DFT results

Formula, Space group, Case, Method, Remark, Result, experiment
Cu2GeMgSe4(100) surface, I-42m, 5.7 Å film, BEEF-vdW, doubtful: it includes the strain energy of another functional's geometry, γ_surf 0.42 J/m2, -
SnGe2Se2Te, Cmc21, -, HSE06, -, volume 28.6 A^3/atom, -
Pd12ScSn3, P4/mmm, "neutral Sc antisite on the Pd site (Sc_Pd) (site 3 of 5), 32-atom cell, from the pure elements", MACE-MPA-0 (machine-learned potential), -, E_form -0.56 eV, -
CaCl6CsMn(100) surface, C2, 3.5 Å film, PBEsol, -, γ_surf 0.16 J/m2, -
Np, P4/nmm, -, PBEsol, -, calculated band gap 0.00 eV, "band gap = 0 eV (β, metallic, no gap)"
Ge7Nb10, P-31m, -, HSE12s, -, calculated band gap 0.00 eV, -
CdPb2SeTe2, P3m1, "neutral Cd antisite on the Te site (Cd_Te) (next to 6 Pb), 24-atom cell, from the pure elements", SOGGA, -, E_form 2.03 eV, -
CGa2Mo2, P6_3/mmc, -, SOGGA, -, density of states within about 0.4 eV of the Fermi energy 0.422 states/eV per atom, -